Computed values

Al3PdY3Si2 (10-10) (space group P-62m), 5.9 Å thick; DFT-LDA; electronic DOS in a window of about ±0.2 eV centered on the Fermi energy 0.385 states/eV per atom
SnNi2As (space group Pmmn); DFT-LDA; electronic DOS in a window of about ±0.2 eV centered on the Fermi energy 0.547 states/eV per atom
MoIr3 (space group P63/mmc), (0001) surface, 4.4 Å film; r2SCAN+SOC; electronic DOS in a window of about ±0.2 eV centered on the Fermi energy 1.033 states/eV per atom
AlCoMn2 (110) (space group P4mm), 6.0 Å thick; r2SCAN meta-GGA; electronic DOS in a window of about ±0.2 eV centered on the Fermi energy 0.477 states/eV per atom; spin polarization P close to the Fermi level -7.28 %; highest spin magnetic moment among all atomic sites 4.012 Bohr magnetons
ordered PtGe0.5Sn0.5 (space group Pmmn); DFT (PBEsol); electronic DOS in a window of about ±0.2 eV centered on the Fermi energy 0.364 states/eV per atom
Cu2RhFe (100) (space group I-4m2), 7.3 Å thick; HSEsol; electronic DOS in a window of about ±0.2 eV centered on the Fermi energy 0.319 states/eV per atom; spin polarization P close to the Fermi level -42.91 %; highest spin magnetic moment among all atomic sites 3.628 Bohr magnetons
Ni4Zn (space group R-3m), (10-11) surface, 8.6 Å film; HSE06 hybrid DFT (remark: doubtful: the cells may be in different spin or electronic states, so their differences needn't come from the stated change); electronic DOS in a window of about ±0.2 eV centered on the Fermi energy 0.292 states/eV per atom; spin polarization P close to the Fermi level -20.65 %; highest spin magnetic moment among all atomic sites 0.971 Bohr magnetons
CuNi8 (110) (space group I4/mmm), 20.8 Å thick; r2SCAN meta-GGA; electronic DOS in a window of about ±0.2 eV centered on the Fermi energy 1.263 states/eV per atom; spin polarization P close to the Fermi level -76.77 %; highest spin magnetic moment among all atomic sites 0.846 Bohr magnetons
SnPtRhSc (100) (space group I-4m2), 6.3 Å thick; mBEEF; electronic DOS in a window of about ±0.2 eV centered on the Fermi energy 0.614 states/eV per atom
GaV2C (11-20) (space group R-3m), 4.4 Å thick; r2SCAN meta-GGA; electronic DOS in a window of about ±0.2 eV centered on the Fermi energy 0.456 states/eV per atom
Cu2Ba3O6 (101) (space group I4/mmm), 7.7 Å thick; r2SCAN meta-GGA; electronic DOS in a window of about ±0.2 eV centered on the Fermi energy 0.614 states/eV per atom
D1a Ni4Mo (100), 11.3 Å thick; DFT (PBEsol); electronic DOS in a window of about ±0.2 eV centered on the Fermi energy 0.966 states/eV per atom
VHfS2Se2 (space group Pm), sheet, number of layers: 1; DFT-LDA; electronic DOS in a window of about ±0.2 eV centered on the Fermi energy 0.544 states/eV per atom; spin polarization P close to the Fermi level 82.78 %; highest spin magnetic moment among all atomic sites 1.044 Bohr magnetons
MgY2Au (space group P4/mmm), (110) surface, 7.8 Å film; r2SCAN+D3(BJ)-ATM; electronic DOS in a window of about ±0.2 eV centered on the Fermi energy 0.929 states/eV per atom
NiIr4Y5 (space group P4/mmm); HSE06 hybrid DFT; electronic DOS in a window of about ±0.2 eV centered on the Fermi energy 0.301 states/eV per atom
MgYGe (space group I4/mmm), (001) surface, 22.7 Å film; r2SCAN meta-GGA; electronic DOS in a window of about ±0.2 eV centered on the Fermi energy 0.278 states/eV per atom
Rh2Cr, (010) film, ~14 Å thick ({10-10} of the parent hexagonal lattice), outermost Rh replaced by Co; DFT (PBEsol) (remark: doubtful); electronic DOS in a window of about ±0.2 eV centered on the Fermi energy 1.131 states/eV per atom; spin polarization P close to the Fermi level -12.64 %; highest spin magnetic moment among all atomic sites 1.544 Bohr magnetons
Nb2Ti (001) (space group Cmcm), 9.5 Å thick; r2SCAN meta-GGA; electronic DOS in a window of about ±0.2 eV centered on the Fermi energy 1.355 states/eV per atom
Cu2Pt3 (space group R-3m); DFT (PBEsol); electronic DOS in a window of about ±0.2 eV centered on the Fermi energy 0.823 states/eV per atom; Hill-averaged shear modulus GH 86.23 GPa; Young's modulus E in the Hill approximation 231.1 GPa; C11 412.5 GPa; C12 178.3 GPa; C13 158.2 GPa
Ga4Ru5Mn (110) (space group P4/mmm), 8.4 Å thick; WC; electronic DOS in a window of about ±0.2 eV centered on the Fermi energy 1.023 states/eV per atom; spin polarization P close to the Fermi level 10.36 %; highest spin magnetic moment among all atomic sites 3.548 Bohr magnetons
ZrNb2Mo (space group P4/mmm); r2SCAN+SOC; electronic DOS in a window of about ±0.2 eV centered on the Fermi energy 1.169 states/eV per atom; avg. Fermi velocity vF 4.297 10⁵ m/s
MnGe2 (101) (space group I4/mcm), 13.2 Å thick; optB86b-vdW; electronic DOS in a window of about ±0.2 eV centered on the Fermi energy 0.648 states/eV per atom; spin polarization P close to the Fermi level -18.16 %; highest spin magnetic moment among all atomic sites 2.747 Bohr magnetons
ordered Mg0.5Zn0.5Hf2 (space group P4/mmm); r2SCAN+rVV10; electronic DOS in a window of about ±0.2 eV centered on the Fermi energy 0.649 states/eV per atom
CuSnBaSe3, (001) film, thickness: approx. 9 Å, indexing: ordered cell; HSE06 hybrid DFT; electronic DOS in a window of about ±0.2 eV centered on the Fermi energy 0.329 states/eV per atom
IrTi3 (110) (space group Fm-3m), 11.0 Å thick; r2SCAN+SOC; electronic DOS in a window of about ±0.2 eV centered on the Fermi energy 1.561 states/eV per atom
CuNi2Ti (110) (space group P4/mmm), 10.7 Å thick; HSE06 hybrid DFT; electronic DOS in a window of about ±0.2 eV centered on the Fermi energy 0.317 states/eV per atom
1T-tantalum disulphide (space group P-3m1); rVV10; electronic DOS in a window of about ±0.2 eV centered on the Fermi energy 0.525 states/eV per atom; avg. Fermi velocity vF 5.076 10⁵ m/s
AlB2-type TaB2 (space group P6/mmm), (10-11) surface, 16.6 Å film; DFT (PBEsol); electronic DOS in a window of about ±0.2 eV centered on the Fermi energy 0.264 states/eV per atom
Pd2YGe2 (100) (space group I4/mmm), 6.3 Å thick; r2SCAN+SOC; electronic DOS in a window of about ±0.2 eV centered on the Fermi energy 0.755 states/eV per atom
Sc2SiSe (11-20) (space group R-3m), 5.7 Å thick; vdW-DF2; electronic DOS in a window of about ±0.2 eV centered on the Fermi energy 0.871 states/eV per atom
Cu4AgPt2 (11-20) (space group R3m), 5.4 Å thick; DFT (PBEsol); electronic DOS in a window of about ±0.2 eV centered on the Fermi energy 0.375 states/eV per atom
Ta4IrCo (space group P4/mcc), (101) surface, 9.8 Å film; r2SCAN meta-GGA; electronic DOS in a window of about ±0.2 eV centered on the Fermi energy 0.927 states/eV per atom